BeCd3S2Se2 [R3m], +0.5% biaxial strain in the (10-10) plane; DFT-PBEsol; mean atomic volume 24 A^3/atom